Computed values

## α-cristobalite SiO2(101) with a single-silanol density of 4.9 nm⁻², band of the bend of OH bonded to Si (mixed with the bend of CH bonded to two C and Hf; Si-O stretch of O bonded to Hf and Si; the higher in wavenumber of 2 such; one mode per cell) at the reacting site after the step O-H* + Hf(MeCp)2Me(OMe) → O-Hf(MeCp)2(OMe)* + CH4, 1.6 nm² cell
rev-vdW-DF2 results
remark: not checked against measurements; the product may have lower forms
infrared intensity (per cell, field normal to the surface): 28 km/mol

## bare silicon (001) surface with a 2×1 reconstruction, band of the bend of SiH bonded to three Si (the lower in wavenumber of 2 such; one mode per cell) at the reacting site after the step BH3(g) → BH2* + H* (at the two atoms of one dimer (bare Si and bare Si)), 2.4 nm² cell
rev-vdW-DF2 results
remark: not checked against measurements; the product may have lower forms
infrared intensity (per cell, field normal to the surface): 0.3 km/mol

## β-Si3N4(0001) with 6.0 NH2/nm² and 6.0 NH/nm², band of the umbrella of CH3 bonded to O (2 modes per cell) at the reacting site after the step N-H* + Si(nPr)(OMe)3 → N-Si(nPr)(OMe)2* + MeOH, 1.5 nm² cell
r2SCAN+rVV10 results
remark: not checked against measurements; the product may have lower forms
infrared intensity (per cell, field normal to the surface): 2.4 km/mol

## aminated monoclinic HfO2(001), with 3.8 bridging NH2 and 3.8 bridging OH per nm², band of the wag of NH2 bonded to two Hf (mixed with the twist of NH2 bonded to two Hf; 2 modes per cell) at the reacting site before the step N-H* + MoO2Cl2 → N-MoO2Cl* + HCl, 1.1 nm² cell
r2SCAN+rVV10 results
remark: not checked against measurements
infrared intensity (per cell, field normal to the surface): 1.4 km/mol

## amorphous InGaZnO4 with 6.9 OH per nm², band of the bend of OH bonded to Ga and In (the highest in wavenumber of 3 such; one mode per cell) at the reacting site after the step O-H* + AlMe3 → O-AlMe2* + CH4, 1.2 nm² cell
rev-vdW-DF2 results
remark: not checked against measurements; one small patch, and a learned potential made the glass; the product may have lower forms
infrared intensity (per cell, field normal to the surface): 3.2 km/mol

## AlN(10-10) fully covered with Al–NH2 and N–H groups (one adsorbate per top-layer Al or N), band of the Hf-N stretch of NH bonded to Al and Hf (mixed with the Hf-N stretch of NH2 bonded to Hf; one mode per cell) at the reacting site before the step N-H* + N-Hf(NH2)3* → (N)2Hf(NH2)2* + NH3 (earlier: HfCl4 binds at N-H and loses Cl as HCl, then NH3 replaces the grafted group's Cl with NH2, releasing HCl (three times)), 0.9 nm² cell
GGA-PBEsol results
remark: not checked against measurements; another conformer than in r2SCAN+rVV10; less sure, as it couples to atoms that were held; rough, from few k-points
infrared intensity (per cell, summed over both in-plane directions): 110 km/mol

## clean (0001) surface of ruthenium, band of the umbrella of CH3 bonded to Pt (the lower in wavenumber of 2 such; 2 modes per cell) at the reacting site after the step Pt(MeCp)Me3 → C9H15Pt* + H* (Pt(MeCp)Me3 dissociates at a C-H bond of the ring's methyl), 1.0 nm² cell
GGA-PBEsol results
remark: not checked against measurements; the product may have lower forms
infrared intensity (per cell, field normal to the surface): 0.0 km/mol

## OH-terminated α-Al2O3(0001) with 15.3 bridging OH nm⁻², band of the symmetric Mo-O stretch of O bonded to two Al and Mo (mixed with the skeletal bend at Al bonded to six O; bend of OH bonded to two Al; one mode per cell) at the reacting site before the step O-H* + (O)2MoF4* → (O)3MoF3* + HF (earlier: MoF6 binds at O-H and loses F as HF, then the grafted group loses F as HF to another O-H), 1.4 nm² cell
rev-vdW-DF2 results
remark: not checked against measurements
infrared intensity (per cell, field normal to the surface): 72 km/mol

## hydroxylated (0001) surface of hexagonal La2O3 with 10.0 OH groups per square nanometer, band of the bend of OH bonded to three La (mixed with the bend of OH bonded to two La; the 2nd highest in wavenumber of 3 such; 2 modes per cell) at the reacting site before the step O-H* + MoO2Cl2 → O-MoO2Cl* + HCl, 1.2 nm² cell
GGA-PBEsol results
remark: not checked against measurements; one of several forms of this termination; rough, from few k-points
infrared intensity (per cell, summed over both in-plane directions): 220 km/mol

## H-saturated Ge(100)-2×1 (two H per dimer, one on each Ge), band of the scissor of CH2 bonded to C and N (mixed with the antisymmetric deformation of CH3 bonded to C; 3 modes per cell) at the reacting site after the step Ge-H* + Hf(NEtMe)4 → Ge-Hf(NEtMe)3* + HNEtMe, 1.3 nm² cell
rev-vdW-DF2 results
remark: not checked against measurements; the product may have lower forms
infrared intensity (per cell, field normal to the surface): 1.2 km/mol